r²SCAN+rVV10 run on β-Si3N4(0001) with 6.0 NH2 and 6.0 NH per nm², band of the less bonded N-H stretch of hydrogen-bonded NH2 bonded to Hf and Si (one mode per cell) at the reacting site after the step N-H* + HfCl4 → N-HfCl3* + HCl, 1.5 nm² cell (remark: the product may have lower forms) finished: average bond length for the stretching mode = 1.017 angstrom, Cartesian harmonic force constant k coupling the two atoms along their bond = 39.4 eV/Å², H···Cl hydrogen-bond length = 2.51 angstrom
DFT (r2SCAN) run on grain-boundary diffusion of interstitial O along the Σ5 (310)[001] STGB of CsCl-type RhAl (remark: not checked against measurements) finished: barrier height for diffusive migration along [001] = 1.12 eV, barrier height for diffusive migration along [1-30] = 3.38 eV, lowest activation energy for migration along the boundary minus that in the bulk = 0.67 eV, migration barrier in the easiest direction minus the bulk's, plus the segregation energy = -2.21 eV
DFT (r2SCAN) run on TiN [Fm-3m], ordered alloy with Ta on 1 of 8 Ti sites, neutral Ti7TaN8 cell of symmetry Fm-3m, in tension along [100], other stresses relaxed finished: lateral strain normal to both the tensile axis and [010] at 1% elongation = -0.2 %, lateral strain normal to both the tensile axis and [010] at 2.5% elongation = -0.4 %, lateral strain normal to both the tensile axis and [010] at 5% elongation = -0.8 %, lateral strain normal to both the tensile axis and [010] at 7.5% elongation = -1.1 %, lateral strain normal to both the tensile axis and [010] at 10% elongation = -1.5 %, lateral strain normal to both the tensile axis and [010] at 12.5% elongation = -1.8 %
DFT (r2SCAN) run on Ta₄N₃ [I4/mmm], Fe hopping between interstitial positions, ordered-vacancy NaCl-type structure finished: q_Bader(Fe) at the transition state = -0.07 e, local magnetic moment on Fe in the transition state = 0 μB, transition-state relaxation volume = 18.8 Å^3, closest Fe-N contact in the saddle-point configuration = 1.83 angstrom, closest Fe-Ta contact in the saddle-point configuration = 2.06 angstrom
ωB97X-D3(BJ) run on the transition state of the gas-phase protolysis WO(CH3O)Cl3 + CH3OH → WO(CH3O)2Cl2 + HCl, singlet path finished: absolute value of the imaginary frequency = 725 cm-1, overall charge on the first reactant's atoms by Hirshfeld (stockholder) partitioning = -0.09 e
r²SCAN+rVV10 run on amorphous SiO₂ with 4.1 OH/nm², band of the O-H stretch of hydrogen-bonded OH bonded to Si (one mode per cell) at the reacting site before the step O-H* + O-Ru(EtCp)* → (O)2Ru* + EtCpH (earlier: Ru(EtCp)(dmpd) binds at O-H and loses dmpd as Hdmpd; dmpd = 2,4-dimethylpentadienyl), 1.5 nm² supercell (remark: not checked against measurements; one small patch, and a learned potential made the glass) finished: infrared band strength per cell for out-of-plane polarisation = 16 km/mol
r²SCAN+rVV10 run on one adsorbed O atom on an Au(111) substrate finished: adatom–Au bond length (shortest) at the lowest-barrier diffusion transition state = 2.06 angstrom, height above the topmost atom of the clean surface at the saddle point of the lowest-barrier hop = 1.27 angstrom, atoms-in-molecules (AIM) charge at the saddle point of the minimum-barrier hop = -0.80 e, abs(μ_spin) on the adatom (Hirshfeld, easiest-hop saddle) = 0.00 μB
HSE06 ΔSCF on r²SCAN geometries run on ZB gallium monoarsenide, Ag at an interstitial site (Agᵢ), charge +1, atom: Ga with 4 As at 2.40 to 2.54 Å and 1 Ag at 2.62 Å, 2.6 Å from the defect (remark: such values missed their lab check, which had only other elements; one k-point can split like atoms by about 0.3 eV) finished: Ga 2p binding energy shift with respect to the pristine bulk = 0.43 eV
harmonic transition-state theory on r²SCAN+rVV10//rev-vdW-DF2 run on O₂* → 2 O* over MeCp-covered Rh(111) at a MeCp density of 1.9 nm⁻², 1.57 nm² surface supercell (remark: the same calculation in rev-vdW-DF2 missed its lab check on clean surfaces' barriers; the slab's lower magnetic state isn't used) finished: log10 of the rate constant of the forward reaction in s⁻¹ at 200 °C = 11.8, log10 of the rate constant of the forward reaction in s⁻¹ at 300 °C = 12.0, log10 of the rate constant of the forward reaction in s⁻¹ at 400 °C = 12.2, log10(k_rev/s⁻¹) at 300 °C, per site at unit coverages = -10.7
r²SCAN with HSE06 band edges run on macedonite (lead(II) titanate), Pt substitutional on Ti (Pt_Ti) finished: zero-phonon transition energy for hole capture by the q = -2 defect = 1.62 eV, structural relaxation energy after a defect of charge -2 captures a hole = 1.00 eV, mean phonon energy ħω for hole capture at q = -2 = 47 meV, lower bound to the Huang-Rhys S factor for hole capture at a centre in charge state -2 = 21.0, classical energy barrier for hole capture by multiphonon emission at charge -2 = 0.10 eV, free-to-bound emission linewidth at 300 K (hole capture in charge state -2) = 0.60 eV
PBEsol on HSE06 geometries run on wurtzite AlN [P63mc], Tc on Al's site, charge +2, spin 1, about C3v symmetry, nucleus: Tc with 4 N at 1.89 to 1.94 Å, part of the defect and with the most spin finished: spin-up minus spin-down electron count in the atom's Voronoi cell = 1.321 electrons
LAK on r²SCAN geometries run on amorphous Ga-Zn-O with Ga:Zn = 2:1, O atom (bonded to 2 Ga and 1 Zn; 3.94 Å from the defect) at interstitial H (charge -1; as a hydroxyl; nearest metals Zn at 2.3 Å, Ga at 2.4 Å, Ga at 2.5 Å, Zn at 2.6 Å and Ga at 3.3 Å) (remark: such values missed their lab check; a learned potential made the glass; it may ionize in a larger cell; metals trap two of the electrons) finished: oxygen-17 quadrupolar coupling C_Q = 6.13 MHz